Simulation summary

GGA-PBEsol run on yttrium aluminum carbide Y₂AlC (R-3m) finished: elastic constant C13 = 33.83 GPa, elastic constant C33 = 124.6 GPa, elastic constant C44 = 37.26 GPa, Poisson's ratio (Hill average) = 0.282, longitudinal speed of sound in a polycrystal = 5.240 km/s, transverse speed of sound in a polycrystal = 2.890 km/s
GGA-PBEsol run on rhodium silver germanide Rh₂AgGe (P4/mmm) finished: elastic constant C13 = 179.5 GPa, elastic constant C33 = 254.3 GPa, elastic constant C44 = 93.68 GPa, Poisson's ratio (Hill average) = 0.391, longitudinal speed of sound in a polycrystal = 4.905 km/s, transverse speed of sound in a polycrystal = 2.073 km/s
HSE06+D3(BJ) run on ThOHF (R-3m) finished: elastic constant C13 = 15.59 GPa, elastic constant C33 = 55.14 GPa, elastic constant C44 = 6.30 GPa, Poisson's ratio (Hill average) = 0.329
GGA-PBEsol run on In₂Al₂AsSb₃ (P-4m2) finished: elastic constant C13 = 39.14 GPa, elastic constant C33 = 74.71 GPa, elastic constant C44 = 33.57 GPa, Poisson's ratio (Hill average) = 0.282, Vickers hardness (empirical estimate) = 3.933 GPa, longitudinal speed of sound in a polycrystal = 4.153 km/s